Computed values

TlFeCl5 [P-1]
functional: r²SCAN+U+rVV10
electron density-of-states effective mass: 3.0 mₑ
NC (300 K): 1.3e+20 per cm³
energy difference from the first conduction band to the next with the same spin: 0.29 eV
effective hole mass: 3.7 mₑ
mh* (DOS): 3.2 mₑ
300 K effective density of valence-band states NV: 1.5e+20 per cm³

MnNiSi₂ [Cm]
functional: r²SCAN + SOC
Mn orbital moment for magnetization along the b axis: 0.013 μB
Ni orbital moment for magnetization along the b axis: 0.003 μB
orbital magnetic moment of manganese with spins along [0.54 0 1]: 0.005 μB
orbital magnetic moment of nickel with spins along [0.54 0 1]: 0.003 μB

YRh₃B₂ [P6/mmm]
functional: DFT-r2SCAN
ρλ product along the least favorable axis: 28.5 ×10⁻¹⁶ Ω m²

C₁₀H₈FeN₄O₂ [P-1]
functional: DFT-HSE06
calculated smallest direct band-gap energy Eg,dir: 2.63 eV
calculated fundamental gap including spin–orbit effects: 2.58 eV

HoHS [P-6m2]
functional: DFT-HSE06
remark: 4f levels left out
calculated bandgap energy: 2.42 eV

Y₄MgRu₂Zn [R-3m]
functional: DFT-r2SCAN
imaginary dielectric function ε2 (interband only) at 0.5 eV: 61
imaginary dielectric function ε2 (interband only) at 0.75 eV: 38
imaginary dielectric function ε2 (interband only) at 1 eV: 18
imaginary dielectric function ε2 (interband only) at 1.25 eV: 18
imaginary dielectric function ε2 (interband only) at 1.5 eV: 16
imaginary dielectric function ε2 (interband only) at 2 eV: 14

ScNiRhCu [Pmmm]
functional: DFT-r2SCAN
real relative permittivity (n² − k²) at 633 nm: 9.6
imaginary part of the dielectric function at 633 nm: 31

SrHPO₃·H₂O [P2₁/c]
functional: r²SCAN+rVV10
pressure coefficient of the band gap dE_g/dP: 119 meV/GPa
calculated volumetric deformation potential of the energy gap: -4.92 eV
calculated direct band gap deformation potential ∂Eg,dir/∂ln V: -4.99 eV
bulk modulus B: 41.2 GPa

Mg₈Ni₄B [Fd-3m]
functional: DFT-r2SCAN
K0: 74 GPa

TlInI₂ [Amm2]
functional: r²SCAN+rVV10
mean Bader effective charge QB of Tl: 0.57 e
mean Bader effective charge QB of In: 0.61 e
mean Bader effective charge QB of I: -0.59 e

NaCuCo₂F₈ [Cmmm]
functional: r²SCAN+U
magnitude of the Cu quadrupole coupling constant: 33.5 MHz
maximum copper nuclear quadrupole resonance (NQR) frequency: 17.0 MHz
electric field gradient Vzz at Co: -9.48 ×10²¹ V/m²
η of the EFG at Co: 0.80
magnitude of the Co quadrupole coupling constant: 96.3 MHz
maximum cobalt nuclear quadrupole resonance (NQR) frequency: 19.2 MHz

PrSi2P6 [Cmc21]
functional: DFT-r2SCAN
electron density-of-states effective mass: 1.2 mₑ
NC (300 K): 3.3e+19 per cm³
splitting between the lowest and second-lowest conduction bands: 0.02 eV
effective hole mass: 1.8 mₑ
mh* (DOS): 2.5 mₑ
300 K effective density of valence-band states NV: 1e+20 per cm³

S₄I₂O₁₅ [P1]
functional: r²SCAN+rVV10
conduction-band effective mass: 1.40 mₑ

La2Pt3Ge [Fmmm]
functional: DFT-r2SCAN
N(EF): 0.36 per eV per atom

La3Ni2In3 [C2/m]
functional: DFT-r2SCAN
plasma energy ħω_p: 2.03 eV
Fermi-surface rms average of vF: 2.62 ×10⁵ m/s
ρλ: 34.8 ×10⁻¹⁶ Ω m²
min. plasma freq.: 1.64 eV
max. plasma freq.: 2.20 eV
resistivity–mean free path product along the best axis: 28.9 ×10⁻¹⁶ Ω m²

LiBiP₂Se₆ [R-3]
functional: r²SCAN+rVV10
mean Bader effective charge QB of Li: 0.89 e
mean Bader effective charge QB of Bi: 1.14 e
mean Bader effective charge QB of P: 0.42 e
mean Bader effective charge QB of Se: -0.48 e

Mg14MnVO16 [P4/mmm]
functional: r²SCAN+U
electric field gradient Vzz at Mn: -1.74 ×10²¹ V/m²
η of the EFG at Mn: 0.00
magnitude of the Mn quadrupole coupling constant: 13.9 MHz
maximum manganese nuclear quadrupole resonance (NQR) frequency: 4.16 MHz
electric field gradient Vzz at V: -0.64 ×10²¹ V/m²
η of the EFG at V: 0.00

Ba3Au3Zn [C2/m]
functional: DFT-r2SCAN
number of 5p electrons per barium atom in filled states: 6.0
centroid of the occupied Ba 5p PDOS (EF = 0): -14.23 eV
number of 5d electrons per gold atom in filled states: 9.8
centroid of the occupied Au 5d PDOS (EF = 0): -4.62 eV
number of 3d electrons per zinc atom in filled states: 10
centroid of the occupied Zn 3d PDOS (EF = 0): -7.66 eV

Sr₃Ga₃Al [C2/m]
functional: DFT-r2SCAN
shear elastic modulus: 23.6 GPa
Young's modulus: 58.6 GPa
Poisson coefficient: 0.24
volumetric mass density: 4.23 g/cc
bulk modulus B: 37.3 GPa
A^U: 0.88

NaSr₂NpTe₄ [P2/m]
functional: r²SCAN+rVV10 shifted to the HSE06 gap
long-wavelength refractive index: 2.51
high-frequency dielectric constant ε∞: 6.28
589 nm refractive index: 2.81
long-wavelength Δn: 0.100
birefringence at a wavelength of 589 nm: 0.165
E_onset (direct absorption, α = 1/μm): 1.87 eV

TaPdPt [Ama2]
functional: DFT-r2SCAN
ΔEf: -0.66 eV atom⁻¹

NH₄CuWSe₄ [P1]
functional: r²SCAN+rVV10
E_above_hull: 0.0 meV/atom
E_coh per atom: 3.79 eV atom⁻¹
volumetric mass density: 5.07 g/cc
energy of formation including the spin-orbit interaction: -0.379 eV atom⁻¹

Cs₂PbCoBr₆ [C2/m]
functional: r²SCAN+U+rVV10
mean atoms-in-molecules (AIM) basin volume for Cs: 40.3 Å3
mean atoms-in-molecules (AIM) basin volume for Pb: 24.6 Å3
mean atoms-in-molecules (AIM) basin volume for Co: 11.9 Å3
mean atoms-in-molecules (AIM) basin volume for Br: 38.3 Å3

PuRu2 [Fd-3m]
functional: DFT-r2SCAN
local magnetic moment on Pu: 4.86 μB
local magnetic moment on Ru: -0.97 μB

NiAu₆Zn₅ [Immm]
functional: DFT-r2SCAN
plasma energy ħω_p: 7.00 eV
Fermi-surface rms average of vF: 9.29 ×10⁵ m/s
ρλ: 9.87 ×10⁻¹⁶ Ω m²
min. plasma freq.: 6.67 eV
max. plasma freq.: 7.32 eV
resistivity–mean free path product along the best axis: 9.06 ×10⁻¹⁶ Ω m²

Ba₃MgIn [Cmcm]
functional: DFT-r2SCAN
imaginary dielectric function ε2 (interband only) at 0.5 eV: 51
imaginary dielectric function ε2 (interband only) at 0.75 eV: 39
imaginary dielectric function ε2 (interband only) at 1 eV: 30
imaginary dielectric function ε2 (interband only) at 1.25 eV: 20
imaginary dielectric function ε2 (interband only) at 1.5 eV: 15
imaginary dielectric function ε2 (interband only) at 2 eV: 12

K₂AgRhCl₆ [P-3m1]
functional: r²SCAN+rVV10
number of 3p electrons per chlorine atom in filled states: 5.5
normalized first moment of the occupied Cl 3p projected density of states about the VBM: -2.95 eV

La5PdSe8 [I-4]
functional: r²SCAN+rVV10
conduction-band effective mass: 7.90 mₑ

Y₂Ti₂Ge₂N [I4/mmm]
functional: DFT-r2SCAN
magnitude of the N quadrupole coupling constant: 1.35 MHz
maximum nitrogen nuclear quadrupole resonance (NQR) frequency: 1.02 MHz

LiAgCuCl₄ [Imma]
functional: r²SCAN+U
mean atoms-in-molecules (AIM) basin volume for Li: 3.7 Å3
mean atoms-in-molecules (AIM) basin volume for Ag: 22.9 Å3
mean atoms-in-molecules (AIM) basin volume for Cu: 11.0 Å3
mean atoms-in-molecules (AIM) basin volume for Cl: 27.6 Å3

HfP2S7 [Fddd]
functional: r²SCAN+rVV10
E_above_hull: 0.0 meV/atom
E_coh per atom: 4.25 eV atom⁻¹
volumetric mass density: 3.25 g/cc
energy of formation including the spin-orbit interaction: -0.719 eV atom⁻¹

Mn₂CrAl [P4/mmm]
functional: DFT-r2SCAN
imaginary dielectric function ε2 (interband only) at 3 eV: 16
imaginary dielectric function ε2 (interband only) at 5 eV: 9.5